rhombohedral ScFe6Ge4 (R-3m) / r²SCAN (remark: not the ground state) / formation energy from the elements: -0.2 eV/atom
triclinic HfZr2NbTe8 (P-1) / MS-PBEl / average DOS within approximately ±0.4 eV of the Fermi level: 0.433 states/eV per atom
hexagonal LuRhSn (P-62m) / r²SCAN / average DOS within approximately ±0.2 eV of the Fermi level: 0.541 states/eV per atom
orthorhombic RhNi3Si2(110) surface (Pmc2_1), 9.6 Å thick / WC / WF: 4.5 eV
rhombohedral K3AuSe2 (R-3c), neutral K vacancy defect (Vac_K), 24-atom cell, chemical potentials of the pure elements / r2SCAN+D3(BJ) (remark: doubtful: it includes the strain energy of another functional's geometry) / E_form: 3.4 eV
tetragonal HfRhCoIn (I-4m2), Pd-for-Rh substitution (Pd_Rh), on 1 of 8 sublattice sites / N12 / average DOS within approximately ±0.4 eV of the Fermi level: 0.611 states/eV per atom / spin polarization near the Fermi level: 0.39 % / net spin magnetic moment per cell: 0.402 Bohr magnetons / largest single-site spin moment (m_max): 0.963 Bohr magnetons
Hg4ZnCd5S6Te4 (Cm) / Stillinger-Weber (force field) / bulk modulus K: 56 GPa
SrPt2CuSi2, (10-10)-cut slab, slab thickness of about 11 Å, indexed in the ordered cell, Pt atoms nearest the surface replaced with Ni / GGA-PBEsol / theoretical band-gap energy: 0.0 eV